Computed values

[SevenNet-0 (machine-learned potential)] HfSc2MgO6 [R3]: ΔE_f = -3.4 eV/atom
[r2SCAN] V3CN2 [Immm]: ΔE_f = -1.0 eV/atom
[SevenNet-l3i5 (machine-learned potential)] Au2Ti3 [I4/mmm] (remark: doubtful: it relaxed to a cell whose proportions differ from the given one's by over 8%): ΔE_f = -0.4 eV/atom
[PBEsol] AlKCs2Cl6 [Fm-3m]: ΔE_f = -1.9 eV/atom
[r2SCAN+D3(BJ)] InAt3 [C2/m]: ΔE_f = -0.7 eV/atom
[MACE-MPA-0 (machine-learned potential)] Ni2VZrGe4 [P4mm]: ΔE_f = -0.4 eV/atom
[LDA] Al3NiCo2 [C2/m] (remark: doubtful: it includes the strain energy of another functional's geometry): ΔE_f = -0.5 eV/atom
[r2SCAN] K3Tl2InO6 [C2/m]: ΔE_f = -1.4 eV/atom
[OFR2] GaSr3O [Pm-3m]: ΔE_f = -1.3 eV/atom
[PBEsol] CuY2S3 [P-3m1]: ΔE_f = -1.6 eV/atom
[GAM] Zr4InScN6 [C2/m]: ΔE_f = -0.8 eV/atom
[r2SCAN-L] VTi5C6 [P-3m1] (remark: doubtful: it includes the strain energy of another functional's geometry): ΔE_f = -0.9 eV/atom
[LDA] CuNiMg2 [P4/mmm] (remark: doubtful: it includes the strain energy of another functional's geometry): ΔE_f = -0.1 eV/atom
[r2SCAN+SOC] Mg2AuRh [Fm-3m]: ΔE_f = -0.6 eV/atom
[MS2] Al3Ni2Nb [P4/mmm]: ΔE_f = -0.6 eV/atom
[r2SCAN] ZrGeO4 [C2/m]: ΔE_f = -2.7 eV/atom